{"formula": "MgIrP", "sg": "Pnma", "case": "substitutional Zn on the Mg site (Zn(Mg)), site fraction 1/8", "xc": "PBEsol", "electronic density of states near the Fermi level (within about 0.4 eV) [states/eV per atom]": 0.325}
{"formula": "SrZn3", "sg": "C2/m", "case": "Al substituting for Zn (site 3 of 3), 1 in 27", "xc": "GAM", "remark": "doubtful: it includes the strain energy of another functional's geometry", "substitution energy [eV]": 0.2}
{"formula": "Cd6HgTe7", "sg": "R3m", "case": "neutral Cd vacancy (site 6 of 6), 42-atom cell, from the pure elements", "xc": "HSE06", "remark": "doubtful: it includes the strain energy of another functional's geometry", "E_form [eV]": 3.4}
{"formula": "TaRhNiCu", "sg": "I-4m2", "xc": "PBEsol", "Debye temperature ΘD from the average sound velocity [K]": 376.1}
{"formula": "Fe₃CoSi₄", "sg": "R3", "case": "substitutional Au on the Fe site (Au(Fe)), site fraction 1/12", "xc": "PBEsol", "cell length a [Å]": 6.287, "unit-cell parameter c [Å]": 7.712, "average nearest-neighbor distance at the 13-coordinate dopant site [Å]": 2.626, "lattice volume change on a per-atom basis [%]": 2.778}
{"formula": "Sn₃Ge₂S₅Se₅", "sg": "Cm", "xc": "HISS", "calculated direct band gap [eV]": 1.322}
{"formula": "Ta₃Au", "sg": "P4/mmm", "case": "(110) slab, 7.1 Å thick layer", "xc": "r2SCAN+rVV10", "electronic density of states near the Fermi level (within about 0.2 eV) [states/eV per atom]": 0.957}
{"formula": "Pd₈SbTe₂", "sg": "C2/m", "case": "(100) slab, 7.1 Å thick layer", "xc": "r2SCAN", "⟨dNN⟩ [Å]": 2.676, "vertical distance between the film's topmost and bottommost nuclei [Å]": 5.704, "closest atom–atom distance [Å]": 2.622}
{"formula": "Al₆B₂N₂AsP₅", "sg": "P1", "xc": "r2SCAN", "D_calc [g cm⁻³]": 2.893, "⟨dNN⟩ [Å]": 1.989, "cell length a [Å]": 6.113, "lattice parameter b [Å]": 7.057, "unit-cell parameter c [Å]": 7.141, "mean nearest-neighbour (NN) distance of phosphorus for a coordination number of 3 [Å]": 2.222}
{"formula": "alpha′-Ag3In", "sg": "Pm-3m", "case": "Lu substituting for Ag, 1 in 24", "xc": "HSE06", "remark": "doubtful", "electronic density of states near the Fermi level (within about 0.4 eV) [states/eV per atom]": 0.289}
{"formula": "WPt5Zn4", "sg": "P4/mmm", "case": "(110) surface, 5.9 Å film", "xc": "HSE06", "remark": "doubtful: it includes the strain energy of another functional's geometry", "surface energy per unit area [J/m2]": 2.0}
{"formula": "Al₃P₂Sb", "sg": "Imm2", "case": "(100) slab, 12.1 Å thick layer", "xc": "HSE06", "electron affinity (EA) [eV]": 4.2}
{"formula": "ScTi₁₅In₄C₈P₄", "sg": "P3m1", "xc": "r2SCAN", "electronic density of states near the Fermi level (within about 0.4 eV) [states/eV per atom]": 0.468}
{"formula": "Y3Cu4Si4", "sg": "Immm", "xc": "PBEsol", "electronic density of states near the Fermi level (within about 0.4 eV) [states/eV per atom]": 0.248}
{"formula": "FeCoNi₃", "sg": "Cmcm", "case": "(110) slab, 13.8 Å thick layer", "xc": "r2SCAN", "electronic density of states near the Fermi level (within about 0.2 eV) [states/eV per atom]": 0.735, "spin polarisation in the vicinity of the Fermi level [%]": -60.91, "max. atomic spin moment ms [μB]": 3.209}
{"formula": "VN", "sg": "I4₁md", "case": "substitutional Mn on the vanadium site (Mn(V)), site fraction 1/18", "xc": "PBEsol", "remark": "doubtful: the moment doesn't fit the electron count, so bands are partly filled on this k-mesh", "calculated E_LUMO − E_HOMO [eV]": 0.000}
{"formula": "WCoNi", "sg": "C2", "xc": "HSE12s", "calculated band-gap energy [eV]": 0.0}
{"formula": "TiCu2", "sg": "Cmcm", "xc": "r2SCAN", "cell volume per atom [Å^3/atom]": 13}
{"formula": "PdSiS3", "sg": "C2/m", "xc": "r2SCAN+rVV10", "cell length a [Å]": 14.00, "lattice parameter b [Å]": 3.402, "unit-cell parameter c [Å]": 9.077, "D_calc [g cm⁻³]": 3.707, "⟨dNN⟩ [Å]": 2.178, "lattice angle β of the conventional cell [degrees]": 107.0}
{"formula": "Pd₂Ga₂Al", "case": "slab cut parallel to the (10-10) plane, about 11 Å thick, orientation given in the ordered crystal's axes, with thallium in place of the outermost gallium", "xc": "HSE06", "work function φ [eV]": 4.1}
{"formula": "Cd₂Hg₂ZnTe₅", "sg": "I-4m2", "case": "substitutional As on the Te site (As(Te)) (next to 4 Hg), dopant: As, 20%", "xc": "PBEsol", "calculated E_LUMO − E_HOMO [eV]": 0.000}
{"formula": "GaAl4PSb4", "sg": "Imm2", "case": "(100) surface, 4.3 Å film", "xc": "r2SCAN", "electron affinity (EA) [eV]": 3.7}
{"formula": "Ta₂TiVFe₂", "sg": "C2/m", "xc": "HSE06", "calculated band-gap energy [eV]": 0.0}
{"formula": "sillimanite (Al2SiO5)", "sg": "Pnma", "case": "S substituting for O (next to 1 Si), 1 in 20", "xc": "HSE06", "cell length a [Å]": 7.774, "lattice parameter b [Å]": 5.826, "unit-cell parameter c [Å]": 7.651, "mean dopant–nearest-neighbour distance [Å]": 2.059, "lattice volume change on a per-atom basis [%]": 4.245}